Calculated properties

When Ta22Cd5C22 [No. 139] is calculated with r²SCAN, the solar absorptance αs (flat surface) is 26 %, the Q_LSP (−ε′/ε″) at 633 nm is 1.26, the reflectance at 633 nm is 74 %, the reflectance difference between polarizations at 633 nm is 9 points, the principal plasma energy ratio ħω_p,mid/ħω_p,max is 1 and the visible light transmittance of a film 10 nm thick is 36 %.
When Li2MnWO6 [No. 146] is calculated with r²SCAN (remark: the magnetic order is undecided), the maximum magnetic moment on an individual atom is 2.44 Bohr magnetons, the spontaneous magnetization is 0.35 T and the energy of the lowest non-ferromagnetic order relative to the ferromagnetic state is 0.2 meV per magnetic atom.
When 2H-NaTaS2 is calculated with r²SCAN, the volume per atom is 17.6 Å³/atom.
When CsAgF6 [No. 148] is calculated with r2SCAN with spin-orbit coupling, the r²SCAN spin-splitting energy ΔE at the VBM is 0.000 meV, the r2SCAN-calculated Rashba SOC parameter α of the VB edge is 0.00 eV Å, the CBM spin splitting (r2SCAN) is 0.000 meV, the αR (CBM, r2SCAN) is 0.00 eV Å and the valley splitting at the valence band maximum (r2SCAN) is 0.000 meV.
When NbO2(OCN) [No. 4] is calculated with rev-vdW-DF2, the volume per atom is 15.0 Å³/atom.
We ran Boltzmann equation in r2SCAN on Ba4GeTe2 [No. 122] (temperature: 300) and found that its r²SCAN-calculated mean κph at room temperature is 0.65 W/m·K.
We ran r²SCAN on CaZn3O4 [No. 121] and found that its CBM effective mass is 0.30 m_e.
We ran r²SCAN on TiBeSi [I41md] and found that its theoretical band gap is 0.00 eV.
We ran r2SCAN+rVV10 on Nd3ZrSb5 [No. 193] and found that its formation energy from the elements is -1.15 eV atom⁻¹.
We ran r2SCAN, static, by perturbation theory on PbReO4Cl [No. 156] and found that its d_powder(ω = 0) is 10.33 pm/V and its max. static d_eff (all polarizations parallel) is 15.52 pm/V.
When Sb(TeO3)F [P21] is calculated with r²SCAN, the high-frequency dielectric constant ε∞ is 4.23.
When KCu2TaSe4 [No. 40] is calculated with r2SCAN+rVV10, the formation energy from the elements is -0.83 eV atom⁻¹.